First-principles data

We ran PBEsol on Pb replacing Ge (site 1 of 3) in ordered Sn0.5Ge0.5 (No. 156) (1 in 12) and found that its substitutional energy is 0.53 eV.
We ran rigid-ion Morse (force field) on Ba2SnTiO6 (P4mm) (remark: doubtful) and found that its volume per atom is 13.4 A^3/atom.
We ran optB88-vdW on As replacing S (site 5 of 7) in ordered W0.5Mo0.5S1.75Te0.25 (No. 156) (1 in 21) (remark: doubtful) and found that its net spin magnetisation per cell is 0.002 μB and its largest local magnetic moment (spin contribution) is 0.001 μB.
We ran PBE on Ga4Al4N4AsP3 (No. 160) and found that its volume per atom is 16.2 A^3/atom.